Simulation summary

Compound  Space group  Case  Theory  Result  experiment
CoNi6Al  #123  double counting: fixed, bands: pbesol, kelvin: 600  PBEsol+DMFT at 600 K with a fixed double counting  magnetic-ion PDOS normalized to the total DOS at the poorer DMFT gap edge (0 when the gap is absent or determined by a wide band) 0.00 %  -
Ca3Sn2O7  Cmc21  -  HSE06 hybrid DFT  calculated E_gap 4.5 eV  -
C15 LaIr2  -  -  r2SCAN meta-GGA  incompressibility 187 GPa  -
Mn2ZnGa  P4/mmm  -  r2SCAN meta-GGA  incompressibility 90 GPa  -
CaSb2F8  #5  -  HSE06 hybrid DFT  calculated E_gap 6.1 eV  -
Na6CoBr8  #225  -  r2SCAN meta-GGA  E_form -1.6 eV atom⁻¹  -
HfTa2B6  #191  (11-21)-oriented surface  r2SCAN meta-GGA  vacuum work function 4.3 eV  -
Hf3ZrN  #12  -  r2SCAN meta-GGA  shear modulus 79 GPa; modulus of elasticity 198 GPa  -
alpha-lithia  -  -  diffusion Monte Carlo on cohesion (with LDA's fixed nodes)  diffusion Monte Carlo cohesive energy 4.023 eV atom⁻¹  cohesive energy = 3.9894 eV per atom (single crystal, 0 K)
Cs2Na4Zn2O5  #136  -  r2SCAN+rVV10  shear modulus 18 GPa; modulus of elasticity 48 GPa  -
YP5 (yttrium pentaphosphide)  #11  -  r2SCAN+rVV10  magnetic moment 0.0 μB/atom  -
Be2PN3  Cmc21  -  derived from r2SCAN and from AFQMC on cohesion (with the RPA's size correction)  volumetric cohesive energy from auxiliary-field quantum Monte Carlo 0.687 eV/Å³  -
Ti2NbMo2  R-3m  -  r2SCAN meta-GGA  E_form -0.1 eV atom⁻¹  -
monoclinic barium bismuthate  #12  -  r2SCAN meta-GGA  incompressibility 119 GPa  bulk modulus = 157 GPa (high-pressure X-ray diffraction)
PbAl2Sb2O7  #155  -  r2SCAN meta-GGA  E_form -2.1 eV atom⁻¹  -
Fe5B2  Cmmm  -  revTPSS  crystal density 7.67 g/cm³; DOS at EF 0.51 per eV per atom  -